Crystal; System; Functional; Remark; Result
amorphous SiO2 with 4.1 OH per nm²; "reaction [C2F3O2]* + Hf(NMe2)4 → NMe2* + [C2F3O2]Hf(NMe2)3 (Hf(NMe2)4 = tetrakis(dimethylamido)hafnium) at a full inhibitor layer of CF3COOH (bound by CF3COOH + OH* → C2O2F3* + H2O; 3.4 per nm²), less one molecule per cell,, 1.45 nm² cell"; rev-vdW-DF2//r2SCAN+rVV10; "not checked against measurements; a higher saddle may lie on the way; an unconfirmed saddle; one patch of a glass that a learned potential made; the slab has a lower form"; "apparent barrier (transition state vs. separated reactants) -0.28 eV; reaction barrier from the adsorbed state 0.31 eV"
a-Si3N4 with 4.3 NH2/nm² and 4.3 NH/nm²; "reaction N-H* + MoCl5 → N-MoCl4* + HCl at a full inhibitor layer of pinacolborane (bound by HBpin + H* → BC6H12O2* + H2; 1.7 per nm²), slab cell with a surface area of 1.16 nm²"; optB88-vdW//r2SCAN+rVV10; "not checked against measurements; its edge-sharing tetrahedra may be unusually reactive; one patch of a glass that a learned potential made; the slab has a lower form"; "apparent barrier (transition state vs. separated reactants) -0.09 eV; reaction barrier from the adsorbed state 1.01 eV; increase in TS energy caused by the inhibitor, relative to the uninhibited surface, each at its best site 0.93 eV"
clean Ru(0001) surface; "reaction HfCp(NMe2)3 → C11H22HfN3* + H* (by C-H scission; HfCp(NMe2)3 = (cyclopentadienyl)tris(dimethylamido)hafnium) at a full inhibitor layer of hexanethiol (bound by HexSH → C6H13S* + ½ H2; 5.7 per nm²), less one molecule per cell,, slab cell with a surface area of 1.57 nm²"; rev-vdW-DF2//r2SCAN+rVV10; "not checked against measurements; from a constrained structure, not a true saddle"; "apparent barrier (transition state vs. separated reactants) 4.68 eV; reaction barrier from the adsorbed state 5.32 eV; increase in TS energy caused by the inhibitor, relative to the uninhibited surface, each at its best site 7.01 eV"
a-Al2O3 with an OH site density of 7.2 sites/nm²; "reaction [C2H3O2]* + Ru(tmm)(CO)3 → [C2H3O2]Ru(tmm)(CO)2* + CO (Ru(tmm)(CO)3 = tricarbonyl(trimethylenemethane)ruthenium) at a full inhibitor layer of acetic acid (bound by AcOH + OH* → C2H3O2* + H2O; 5.4 per nm²), slab cell with a surface area of 1.11 nm²"; ωB97M-V//r2SCAN+rVV10; "not checked against measurements; an unconfirmed saddle; one patch of a glass that a learned potential made; the reference layer relaxed to a lower form; the slab has a lower form"; "apparent barrier (transition state vs. separated reactants) 1.00 eV; reaction barrier from the adsorbed state 1.60 eV"